| formula | space group | method | V/N [Å3/atom] |
|---|---|---|---|
| W2Ti3C5 | P-6m2, #187 | r2SCAN | 10.6 |